{"compound": "Mg2ZnO3", "space_group": "C2/m", "system": "-3% biaxial strain in the (010) plane, other dimensions held", "method": "PBE", "mean distance to the closest neighbouring atom [angstrom]": 2.066, "smallest first-neighbour distance of zinc [angstrom]": 2.104, "longest center-to-vertex distance in the Zn coordination polyhedron [angstrom]": 2.141}
{"compound": "Y3GaAl4O12", "space_group": "R3", "system": "on the lattice of In3GaAl4O12", "method": "PBEsol", "mean distance to the closest neighbouring atom [angstrom]": 1.926, "mean Y-site bond distance (CN = 6) [angstrom]": 2.303}
{"compound": "TiNiSi-type MnCoSi", "system": "+1.5% shear strain between [010] and [100]", "method": "PBE", "mean distance to the closest neighbouring atom [angstrom]": 2.336, "smallest first-neighbour distance of manganese [angstrom]": 2.497, "longest center-to-vertex distance in the Mn coordination polyhedron [angstrom]": 2.762}
{"compound": "ordered Ba0.5Sr0.5ZrO3", "space_group": "Pmm2", "system": "-3% uniaxial strain along [100], other dimensions held", "method": "PBEsol", "mean distance to the closest neighbouring atom [angstrom]": 2.180, "smallest first-neighbour distance of strontium [angstrom]": 2.679, "longest center-to-vertex distance in the Sr coordination polyhedron [angstrom]": 3.180}
{"compound": "Al3As2Sb", "space_group": "I-4m2", "system": "+2% biaxial strain in the (001) plane, other dimensions held", "method": "PBE", "mean distance to the closest neighbouring atom [angstrom]": 2.566, "smallest first-neighbour distance of antimony [angstrom]": 2.676, "longest center-to-vertex distance in the Sb coordination polyhedron [angstrom]": 2.676}
{"compound": "TiZr2NbSi4", "space_group": "Pmmm", "system": "+2.4% biaxial strain in the (001) plane, other dimensions held", "method": "PBEsol", "mean distance to the closest neighbouring atom [angstrom]": 2.655, "smallest first-neighbour distance of silicon [angstrom]": 2.607, "longest center-to-vertex distance in the Si coordination polyhedron [angstrom]": 3.088}
{"compound": "ordered Sc0.75Al0.25N", "space_group": "Pm", "system": "on the lattice of In3AlN4", "method": "r2SCAN", "mean distance to the closest neighbouring atom [angstrom]": 2.036, "mean Sc-site bond distance (CN = 4) [angstrom]": 2.133}
{"compound": "SrBa2F6", "space_group": "P-3m1", "system": "+2.25% shear strain between [0001] and [11-20]", "method": "PBEsol", "mean distance to the closest neighbouring atom [angstrom]": 2.554, "smallest first-neighbour distance of fluorine [angstrom]": 2.464, "longest center-to-vertex distance in the F coordination polyhedron [angstrom]": 3.099}
{"compound": "Cd3Y2Al3", "space_group": "P-6m2", "system": "on the lattice of Cd3Y2In3", "method": "PBEsol", "mean distance to the closest neighbouring atom [angstrom]": 2.941, "average Al-site bond length (first coordination sphere) [angstrom]": 3.234}
{"compound": "Nb2W5", "space_group": "C2/m", "system": "-1.5% biaxial strain in the (010) plane, other dimensions held", "method": "PBEsol", "mean distance to the closest neighbouring atom [angstrom]": 2.707, "smallest first-neighbour distance of niobium [angstrom]": 2.715, "longest center-to-vertex distance in the Nb coordination polyhedron [angstrom]": 2.750}
{"compound": "Ga5AsSb4", "space_group": "Imm2", "system": "+1.5% uniaxial strain along [100], other dimensions held", "method": "PBE", "mean distance to the closest neighbouring atom [angstrom]": 2.628, "smallest first-neighbour distance of antimony [angstrom]": 2.686, "longest center-to-vertex distance in the Sb coordination polyhedron [angstrom]": 2.704}
{"compound": "inverse perovskite Sc3AlC", "system": "on the lattice of Sc3GaC", "method": "PBE", "mean distance to the closest neighbouring atom [angstrom]": 2.427, "mean Al-site bond distance (CN = 12) [angstrom]": 3.170}